Simulation summary

| formula | space group | case | method | remark | result |
|---|---|---|---|---|---|
| In in place of one Sc atom 2.6 Å below the Al/Sc-terminated Al3Sc(111) surface | - | In relaxes off the site | rev-vdW-DF2 | this method missed its lab check on pure metals | ΔE for host + InH₃(g) → host with In in place of one Sc + 3/2 H₂(g) + Sc(s) 0.56 eV; seg. energy (ref. like site at depth 4.9 Å, negative favors this site) -0.79 eV |
| a-InGaZnO₄ cooled at a rate of 270 × 10¹² K/s | - | O atom (bonded to 2 In and 1 Zn; 3.08 Å from the defect) at an O vacancy holding one H (charge +1; as H on metal; the missing O was bonded to 2 In and 1 Ga; nearest metals Ga at 1.5 Å, In at 2.2 Å, In at 2.7 Å, Ga at 3.5 Å and Ga at 3.6 Å) | DFT (r2SCAN) | such values missed their lab check; a learned potential made the glass | ¹⁷O quadrupole coupling constant (C_Q) 5.49 MHz; EFG asymmetry parameter η 0.62 |
| MoHCp2 adsorbed on Si-terminated Mo3Si(110) | - | - | RPBE//rev-vdW-DF2 | the same calculation in rev-vdW-DF2 missed its lab check | formation energy with Mo(s), CH₄(g) and H₂(g) as reference states 13.23 eV |
| slab model of the tetragonal HfO₂ (101) surface (P42/nmc, free-standing, 6 cation layers) | - | hkl for a 3.6 × 3.6 × 5.2 Å cell, bare, 2 × (Hf → La) and 1 V_O per 45 Å² cell, dopants mid-slab | one-shot HSE06 on r2SCAN+rVV10 orbitals and geometries | not checked against measurements; includes the doped film's leaving its phase; the k-mesh can miss a band edge | ionisation energy on the higher-vacuum-level side 7.65 eV; lower of the two faces' vacuum levels minus the valence band edge energy 7.17 eV; electron affinity (EA) at the higher-vacuum-level face 2.19 eV; electron affinity of the surface with the lower vacuum level 1.71 eV; computed VBM–CBM gap (counting any surface states) 5.46 eV |
| WSi2 | I4/mmm | off-center P on W's site | LAK + defect scattering theory | not checked against measurements; only the initial slope, as a whole at.% may add far less | orientationally averaged specific residual resistivity (dilute limit) 129 μΩ cm per at.% |
| the Σ41 (910)[001] symmetric tilt grain boundary in fcc Cu | - | - | DFT (r2SCAN) | this method missed its lab check | grain boundary formation energy 0.757 J/m2; excess volume divided by interface area, δV 0.13 Å |
| Si–N bond scission by aqueous HF/CH3COOH in the SiN_x model cluster SiF₃-NHSiH₃ | - | associative reaction path, 1 M etchant as a preformed complex, 3 added explicit waters | ωB97M-V/SMD//B3LYP-D4 | this method missed its lab check; ωB97M-V's Si-N barriers are far below those from measured etch rates | free energy of activation ΔG_act (25 °C, max. rise from reactants or any prior minimum) 42.8 kJ mol⁻¹; log10 k (Eyring, per bond, k in s⁻¹, 25 °C, 1 M preassociated etchant) 5.3 |
| bare W(110) | - | reaction [C5H7O2]* + Hf(MeCp)2Me(OMe) → Me* + [C5H7O2]Hf(MeCp)2(OMe)* (Hf(MeCp)2Me(OMe) = methoxo(methyl)bis(methylcyclopentadienyl)hafnium) at a full inhibitor layer of acetylacetone (enol) (bound by Hacac → C5H7O2* + ½ H2; 2.7 per nm²), 1.48 nm² cell | optB88-vdW//r2SCAN+rVV10 | not checked against measurements | adsorbed-product state energy with respect to the isolated reactants 0.07 eV |
| Ru on W's site in amorphous WSi2 | - | mean over sites | PBEsol on r2SCAN geometries | not checked against measurements; a learned potential made the glass; sites were chosen for an easy hop of the host's atom | solute–vacancy binding energy for an adjacent W vacancy (positive = attraction) 0.18 eV; energy barrier for hopping into an adjacent W vacancy 2.12 eV; excess activation energy of vacancy-mediated hopping over W's own (hop barrier difference less vacancy binding) -0.49 eV |
| α-NbPd₃ | - | cell and coordinates from the r²SCAN meta-GGA | hybrid DFT (HSE06) | - | v_F (Fermi-surface average) 6.88 ×10⁵ m/s |
| bare Si0.5Ge0.5(100), with buckled dimers (p(2×2)) | - | reaction SiH2Cl2 → SiH2Cl* + Cl*, 1.22 nm² cell | rev-vdW-DF2//r2SCAN+rVV10 | not checked against measurements; one random arrangement of the alloy | adsorbed-product state energy with respect to the isolated reactants -1.61 eV |
| lanthanum-doped wurtzite AlN (8.33% of cation sites) | - | (0001) monodomain film, in-plane biaxial strain -1%, a single quasi-random Al₄₄La₄N₄₈ configuration | r2SCAN+rVV10 | this method missed its lab check | effective thin-film piezoelectric coefficient d33,f (substrate-clamped, along the surface normal) 3.70 pm/V |
| RuAl | Pm-3m | Co migration by the vacancy mechanism, on Ru's site, paired with a vacancy of Ru | RPBE on r2SCAN geometries | not checked against measurements; an upper bound; activation energies built on it missed their lab check | barrier to long-range 3D migration 2.06 eV; highest transition-state energy among the impurity hops, referenced to the ground-state impurity–vacancy complex 1.99 eV |
| gaseous HfMeF3⁺ | - | doublet, cation of: trifluoro(methyl)hafnium | ωB97X-D3(BJ) | - | q_Hirshfeld(Hf) 1.22 e; q_Hirshfeld(CH₃) 0.40 e; Hirshfeld charge per F atom -0.20 e; Hirshfeld spin population ρ_spin(Hf) 0.21; Hirshfeld spin population of the methyl group 0.78; Hirshfeld spin population per F atom 0.00 |
| beta-silicon nitride | - | Ir replacing Si, atoms exchanged with reservoirs of the pure elements | hybrid DFT (HSE06) | a hybrid suits this metal reservoir poorly; not checked against measurements | defect formation energy E^f for a mid-gap Fermi level 7.62 eV; most stable charge state with the Fermi level at midgap -1 e; defect formation energy of the +1 charge state for E_F at the valence band edge 6.14 eV; defect formation energy of the 0 charge state for E_F at the valence band edge 7.76 eV; defect formation energy of the -1 charge state for E_F at the valence band edge 10.51 eV; defect formation energy of the -3 charge state for E_F at the valence band edge 18.43 eV |
| the reaction SiH4* → SiH3* + H* on Ni-terminated δ-Ni2Si(100) (axes b < a < c) precovered with 1.9 (EtCp) per nm² | - | 1.57 nm² cell | harmonic transition-state theory on r2SCAN+rVV10//rev-vdW-DF2 | the same calculation in rev-vdW-DF2 missed its lab check on clean surfaces' barriers; it may split as it lands | decadic logarithm of the forward rate coefficient in s⁻¹ at 200 °C 12.9; decadic logarithm of the forward rate coefficient in s⁻¹ at 300 °C 13.0; decadic logarithm of the forward rate coefficient in s⁻¹ at 400 °C 13.1 |
| zincblende gallium arsenide | - | Re replacing Ga, total magnetic moment 1 μB for q = +1 and 0 μB for q = 0 | DD-r2SCAN | from an extrapolated curve; such barriers missed their lab check, and real ones can be far lower | classical thermal barrier for hole capture from the 1D configuration-coordinate model, starting charge state 0 0.22 eV |
| gaseous IrCp(C2H4)2 | - | - | PBE0-D3(BJ) | - | shortest Ir-C distance, centre to ligand 2.094 Å; max. Ir-C bond length (central atom to ligand) 2.259 Å; intrinsic atomic orbital (IAO) charge of the central Ir atom 0.87 e; central-atom Ir charge from Bader charge analysis 0.60 e |
| gaseous HfCpF | - | name: (cyclopentadienyl)fluorohafnium | ωB97M-V//ωB97X-D3(BJ) | - | Hf 5d AO contribution to the excess-electron MO (optimized anion) 76 %; C 2p AO contribution to the excess-electron MO (optimized anion) 11 %; Hf 6s AO contribution to the excess-electron MO (optimized anion) 8 %; portion of the geometry-optimised anion's extra-electron orbital falling outside the shells occupied in the free atoms 5 %; rms radius of the added electron's orbital at the anion equilibrium geometry 1.8 Å |
| gas-phase dissociative ionization e⁻ + Ta(NtBu)(NEtMe) → Ta(NEtMe) + NtBu⁺ (rearranged) + 2 e⁻ | - | - | r2SCAN-D4//ωB97X-D3(BJ) | not checked against measurements | minimum energy thermochemically required for the reaction at 0 K 11.69 eV |
| TiO₂ anatase | - | (001) epilayer, biaxial strain -1%, SG I41/amd, parent anatase axes, a ≤ b, single domain, T = 0 K, const. strain | DFT (LDA) | the same calculation in r2SCAN+rVV10 missed its lab check | avg. static dielectric constant κ 38.7; static dielectric constant ε_s normal to the film plane 27.4; static dielectric constant ε_0 in the a direction 44.3; static permittivity in the b direction 44.3; ε_c(0) 27.4 |
| third transition state in the aqueous cleavage of the Si-N bond of Si(NHSiH3)(OH)2-NHSiH3 (a cluster model of silicon nitride) by F⁻ | - | 3 further explicit waters, etchant at 1 mol/L, associative path; at this point: Si-N breaks and H transfer | ωB97M-V/SMD//B3LYP-D4 | - | Wiberg bond index (WBI) for the Si-N bond to the departing group 0.33; IAO atomic charge at the Si centre 1.82 e; IAO partial charge of the leaving nitrogen atom -0.94 e |
| amorphous In-Zn oxide (In:Zn = 5:1) | - | In atom (neighbours O at 2.05, 2.07, 2.16, 2.17 and 2.22 Å; nearest metal Zn at 2.91 Å; 4.12 Å from the defect) at interstitial H (charge 0; as H on metal; nearest metals Zn at 1.7 Å, In at 2.1 Å, In at 3.0 Å, In at 3.1 Å and In at 3.2 Å) | DFT (r2SCAN) | a learned potential made the glass; the structure isn't a minimum in HSE06; this method's Ga and In couplings were 30 to 70% too small in two measured radicals; the isotropic part lacks core polarization; this form is never the stable one in HSE06 | isotropic hyperfine constant A_iso of ¹¹⁵In -44.1 MHz; smallest-magnitude principal value of the ¹¹⁵In hyperfine tensor -42.0 MHz; intermediate-magnitude principal value of the ¹¹⁵In hyperfine tensor -44.7 MHz; strongest principal hyperfine coupling to the indium-115 nucleus -45.6 MHz |
| (2×2)-O/Ru(0001) (0.25 ML, hcp hollow) | - | C atom (bonded to 3 H and C) of intact adsorbed RuCpEt(CO)2, areal coverage of 0.99 per square nanometer | PBEsol ΔSCF on r2SCAN+rVV10 geometries | its lab check passed, but had no case like this; at best metastable, as a reacted form is lower; the hole is probably overscreened in this small cell | binding energy E_b of the carbon 1s level with respect to the Fermi energy after calibration to one experimental line 284.65 eV |
| amorphous In-Ga-Zn oxide (In:Ga:Zn = 1:1:2) | - | H atom (neighbours Zn at 1.69 Å (which has 3 O), Zn at 1.72 Å (3 O); nearest O at 2.66 and 2.77 Å) at interstitial H (charge -1; as H on metal; nearest metals Zn at 1.7 Å, Zn at 1.7 Å, Zn at 2.7 Å, In at 2.9 Å and Zn at 3.0 Å) | HSE06 on r2SCAN geometries | such values missed their lab check, which had only other elements; a learned potential made the glass; usually not the lowest form at this charge | quadrupolar coupling C_Q(²H) 0.048 MHz; EFG asymmetry parameter η 0.61 |
| gas-phase dissociation SnMe3(OH) → SnMe3 + OH | - | - | ωB97M-V//ωB97X-D3(BJ) | not checked against measurements | 0 K bond dissociation energy 4.08 eV |
| 2×1-reconstructed Si(001) with all other surface sites terminated by Cl | - | reaction Si(SiH3)4(g) → Si(SiH3)3* + SiH3* (dissociative adsorption) at the two atoms of one dimer (bare Si and bare Si), slab area 2.36 nm² per cell | HSE06-D3(BJ)//r2SCAN+rVV10 with a ωB97M-V cluster correction | not checked against measurements | adsorption energy prior to reaction (negative values indicate binding) -1.31 eV; reaction energy relative to the separated reactants -2.24 eV |
| gas-phase reaction Fe(C6H6)(dmbd) → Fe(C6H6) + dmbd | - | dmbd: 2,3-dimethylbutadiene | ωB97M-V//PBE0-D3(BJ) | not checked against measurements; the functionals disagree widely; spin-contaminated | bond dissociation enthalpy (BDE) at 298 K 213.7 kJ mol⁻¹; ΔG_rxn at 298 K and 1 bar 156 kJ mol⁻¹; ΔG_rxn at 500 K and 1 bar 116 kJ mol⁻¹; ΔG_rxn at 700 K and 1 bar 76 kJ mol⁻¹ |
| P21/c HfO₂ co-doped with 6.25% La and 3.12% Si on the cation sublattice, charge-compensated by vacancies on 1.56% of O sites | - | no applied stress, one SQS realization with cell contents Hf₂₉La₂SiO₆₃ | r2SCAN+rVV10 | - | lattice parameter β of the monoclinic cell 99.0 degrees; volume per cation site 35.10 Å^3 |
| Ge(SiH₃)₃-H + CH3CO3H reaction in water (Ge-H bond oxidation, SiGe cluster model) | - | one-step oxidation pathway at c_etchant = 1 M, model with 3 additional explicit H₂O | LC-ωPBE-D3(BJ)/SMD//B3LYP-D4 | this method missed its lab check | free energy of the pre-reaction complex with respect to the isolated reactants at 25 °C 21.7 kJ mol⁻¹; Gibbs energy of activation Δ‡G at 25 °C referenced to the separated reactants (Ge–O and H–O bond making, Ge–H and O–O bond breaking) 145.0 kJ mol⁻¹; free energy of the product complex with respect to the isolated reactants at 25 °C -332.5 kJ mol⁻¹ |
| AlN(10-10), with one F on each top Al and one H on each top N | - | 0.93 nm^2 surface supercell | HSE06//r2SCAN+rVV10 | - | valence-band maximum (VBM) of the upper half-slab on the absolute vacuum scale -9.17 eV; LUMO level of the upper half of the slab relative to vacuum -3.14 eV |
| 4H-silicon carbide | - | P–vacancy complex (P_Si–V_Si), 4H polytype, charge 0, spin 3/2, on the hexagonal site of Si and the quasi-cubic site of Si, about Cs symmetry, nucleus: C with 3 Si at 1.83 to 1.84 Å, with the most spin | DD-PBE0 on HSE06 geometries | - | isotropic ¹³C hyperfine coupling constant 38.1 MHz; ¹³C anisotropic hyperfine parameter b (A∥ = a + 2b) 19.2 MHz; spin-up minus spin-down electron count in the atom's Voronoi cell 0.671 electrons |